Calculated properties

crystal  symmetry  system  functional  volume [Å³ per atom]
LiBeSb  P6_3mc, no. 186  -  r2SCAN+rVV10  17
ZrH3  R3m, no. 160  -  r2SCAN meta-GGA  8
Ba4RuO6  R-3c  -  r2SCAN meta-GGA  17
Li3VS4  P-43m  -  r2SCAN+rVV10  25
Cu2MgZrO4  P2/m, no. 10  -  r2SCAN meta-GGA  13
Co4RuBe20Al4Si  R3m, no. 160  -  r2SCAN meta-GGA  9
NiBe4Zn  F-43m, no. 216  -  r2SCAN meta-GGA  9
VO2F  Cmc2_1, no. 36  -  r2SCAN+U  13
Ir4Cu  R-3m, no. 166  -  r2SCAN meta-GGA  14
AcTaO4  Pnma, no. 62  -  r2SCAN meta-GGA  14
Bi4GeTe7  P-3m1, no. 164  -  r2SCAN meta-GGA  35
TlPb2InSe4  Cmmm  -  r2SCAN meta-GGA  28
Sc2Pt3Zn14  R-3m, no. 166  spin polarization neglected  r2SCAN meta-GGA  15
Ca3LaSn4  Pmm2  -  MS2  31
Na2Cu3Se3  Cmcm  -  r2SCAN+rVV10  22
ZnCo2O4  Fd-3m, no. 227  -  r2SCAN meta-GGA  9